CaMgP₂TeSe₅ in P1, triclinic by r²SCAN+D3(BJ) → volume 26 Å³ per atom
Sr₄PdZn₃ in Pmm2, orthorhombic, neutral Znᵢ, 32-atom cell, μi = μi(pure element) by PET-OMAD-S (machine-learned potential) → formation energy 0.7 eV
Sr2ZnSb2 in Ibam, Sn substituting for Sb, 1 in 12 by N12 (remark: doubtful: it includes the strain energy of another functional's geometry) → substitution energy 1.1 eV
LaTaN2O in Pmc21, P substituting for N (6-fold site), 1 in 16 by r²SCAN → lattice constant a 4.056 Å, lattice constant b 5.774 Å, lattice constant c 5.908 Å, mean distance from the doped site to its 2 nearest neighbours 2.356 Å, change in volume per atom 3.738 %
Hf₃TiPd₂ in P4mm, tetragonal, neutral Va_{Pd} (13-fold site), 24-atom cell, μi = μi(pure element) by PET-MAD-S 1.6 (machine-learned potential) → formation energy 2.2 eV
Fe₆PtPdNi₂ in P4mm, tetragonal, (110) face, 5.6 Å thick layer by AM05 (remark: doubtful: it includes the strain energy of another functional's geometry) → surface energy 2.7 J/m²
ScVO₄ in Cmcm, orthorhombic, Sn_{V}, 1 out of 6 by r²SCAN+rVV10 → substitution energy 6.6 eV
Ta₂W₄GaB₇ in C2, monoclinic by GGA-PBEsol (remark: doubtful: it relaxed to a cell whose proportions differ from the given one's by over 8%) → density of states within about 0.4 eV of the Fermi level 0.332 states/eV per atom, energy of mixing from TaW2B4 and TaW2Ga4 in the Immm structure 196.1 meV/atom
PdTeI in P4₂/mmc, tetragonal, (001) face, 5.6 Å thick layer by GGA-PBEsol → work function 4.8 eV
Al₂SSe₂ in Imm2, orthorhombic, (100) face, 11.4 Å thick layer by LDA → electron affinity 4.1 eV
CdZnSi2As4 in I-4 by HSE → theoretical band gap 1.7 eV
YTaGe in P4/nmm, tetragonal, Sb_{Ge}, 1 out of 8 by r²SCAN+SOC → density of states within about 0.4 eV of the Fermi level 0.702 states/eV per atom
Ta₂Nb₃Ru in Cmmm, orthorhombic, (010) face, 20.4 Å thick layer by SevenNet-0 (machine-learned potential) → surface energy 2.1 J/m²
Cr₂Cu₂SbS₆ in C2/m, monoclinic by HSE → largest spin moment on one atom 2.976 μB
Ga₅AlN₃Sb₃ in Cm, monoclinic, neutral Al_{Sb} (site 2 of 2), 36-atom cell, μi = μi(pure element) by GGA-PBEsol → formation energy 1.4 eV
kyanite (Al₂SiO₅), Fe_{Si} (site 2 of 2), 1 out of 4 by GGA-PBEsol → theoretical widest gap near the Fermi level 2.423 eV, theoretical gap between filled and empty levels 0.488 eV; vs measured: undoped Al2SiO5 (kyanite, P-1): band gap 9.4 eV (300 K, normal-incidence specular reflectance)